Computed values

AgAl3 (Pm-3m); DFT (PBE) (remark: doubtful); enthalpy of mixing ΔH_mix with respect to pure Fm-3m silver and Fm-3m aluminum: 43.24 meV per atom